[revTPSS] AlIn3Si2S2 (C2) (remark: doubtful: it includes the strain energy of another functional's geometry): E_f = -0.2 eV atom⁻¹
[LDA] AlGa₂LaSb₄ (C2/m, #12) (remark: doubtful: it includes the strain energy of another functional's geometry): E_f = -0.2 eV atom⁻¹